First-principles data

| crystal | symmetry | system | measured | method | remark | specific surface energy [J/m2] |
|---|---|---|---|---|---|---|
| BaGa2As2O7 | R32 | (10-14) surface | - | r²SCAN | - | 0.71 |
| Mg-Sn-Bi compound MgSn2Bi2 | Cmc21, orthorhombic | (041) facet | - | r2SCAN+rVV10 | - | 0.44 |
| Ba2P7Cl | P21/m | (102) surface | - | r²SCAN | - | 0.30 |
| Al4CdSb4S(11-20) slab | R3m, rhombohedral | - | - | r²SCAN | - | 0.58 |
| Sr2GaTaO6 | I4/m | (001) surface | - | r²SCAN | - | 1.33 |
| Ti4NbC4 | C2/m | (001) surface | - | r²SCAN | - | 2.41 |
| MgAs2O4(100) slab | P42/mbc, tetragonal | - | - | r²SCAN | - | 0.47 |
| silver magnesium gallium telluride AgMgGaTe3 | Cm, monoclinic | (111) facet | - | r2SCAN+rVV10 | - | 0.45 |
| V-Mo compound V6Mo | R-3, rhombohedral | (6-4-21) facet | - | r²SCAN | - | 2.88 |
| Ca-Ir-Al compound Ca2Ir3Al9 | Cmcm, orthorhombic | (010) facet | - | r²SCAN | perhaps lowered by a distortion | 1.47 |
| full-Heusler Pd2MgSb(331) slab | - | - | - | r²SCAN | perhaps lowered by a distortion | 0.87 |
| Pt-Tl compound PtTl2 | I4/mcm, tetragonal | (310) facet | - | r²SCAN | - | 0.44 |
| cesium rubidium oxide Cs2Rb4O | I4/mmm, tetragonal | (001) facet | - | r²SCAN | - | 0.07 |
| BaCdAsF | P4/nmm | (102) surface | - | r2SCAN+rVV10 | - | 0.63 |
| Ba-Rh-Sn compound BaRhSn4 | Cmcm, orthorhombic | (112) facet | - | r²SCAN | - | 0.56 |
| lithium cadmium oxide Li2Cd5O5 | P3m1, trigonal | (01-13) facet | - | r²SCAN | - | 0.61 |
| ordered SnSe0.25S0.75(001) slab | P-1, triclinic | - | - | r2SCAN+rVV10 | - | 0.27 |
| barium yttrium oxide BaY2O4 | Pnma, orthorhombic | (100) facet | - | r²SCAN | - | 0.97 |
| Sc3Te2Se2 | C2/m | (31-1) surface | - | r²SCAN | - | 0.38 |
| sodium lead fluoride NaPbF3 | Pnma, orthorhombic | (100) facet | - | r²SCAN | - | 0.32 |
| CdCu2SiSe4(001) slab | I-42m, tetragonal | - | - | r2SCAN+rVV10 | may be polar | 1.23 |
| cesium holmium telluride CsHoTe2 | R-3m, rhombohedral | (0001) facet | - | r2SCAN+rVV10 | - | 0.46 |
| Y-In-Sn compound YInSn2 | Cmmm, orthorhombic | (010) facet | - | r²SCAN | - | 0.60 |
| La4O4Se2S | Amm2 | (001) surface | - | r²SCAN | - | 0.76 |
| strontium rhodium silicide SrRh6Si4 | P-6m2, hexagonal | (30-31) facet | - | r²SCAN | - | 1.90 |
| calcium niobium oxide Ca5Nb4O15 | P-3c1, trigonal | (10-16) facet | - | r²SCAN | - | 1.09 |
| Ag2CuAsS4 | Pc | (032) surface | - | r2SCAN+rVV10 | perhaps lowered by a distortion | 0.38 |
| GeS(010) slab | Cmc21, orthorhombic | - | - | r2SCAN+rVV10 | - | 0.24 |
| BaSb2O6(10-11) slab | P-31m, trigonal | - | - | r2SCAN+rVV10 | - | 1.01 |
| Cu | Fm-3m | (311) surface | Cu (Fm-3m): mean surface energy = 1.72 J/m² (at melting point) | r²SCAN | - | 1.84 |
| In4Sb3Se | I-42m | (103) surface | - | r2SCAN+rVV10 | - | 0.46 |
| titanium vanadium germanide Ti4VGe3 | I4/mcm, tetragonal | (110) facet | - | r²SCAN | - | 2.05 |